DFT results

Within PBEsol0, cubic perovskite potassium manganese trifluoride in Pm-3m (remark: not the ground state) is found to have a net moment of 1.0 μB/atom. Within r²SCAN, Hf2ZrGeO8 in C222 (remark: doubtful: it includes the strain energy of another functional's geometry) is found to have an energy of formation of -3.3 eV/atom. Within PBEsol, Sc2Ga2AlN5 in R3m (cell parameters taken from Sc2In2AlN5) is found to have a calculated band gap of 0.7 eV. ThFe2 in Fd-3m was studied in PET-OMat-S (machine-learned potential), where its shear modulus (Hill average) equals 13.08 GPa, its Young's modulus (Hill average) equals 36.91 GPa, its elastic constant C11 equals 81.95 GPa, its elastic constant C12 equals 62.64 GPa, its elastic constant C44 equals 16.03 GPa and its Poisson's ratio (Hill average) equals 0.411. Within revPBE, rock-salt YSb in Fm-3m is found to have a density of states within about 0.2 eV of the Fermi level of 0.141 states/eV per atom. h-BN-type magnesia was studied in GW (G0W0@PBEsol), where its calculated band gap equals 5.7 eV. As measured, MgO (Fm-3m) has a band gap of 7.7 eV (direct, optical). Within PET-OMat-S (machine-learned potential), GeSiO4 in P21 ((001)-plane biaxial strain: -1.5%, cell clamped out of plane) (remark: without LO-TO splitting) is found to have a top optical phonon of 1127 cm-1. SnSiO4 in P21 ((010) in-plane biaxial strain of -1%) was studied in PBE0@PBE, where its calculated smallest direct gap equals 5.146 eV.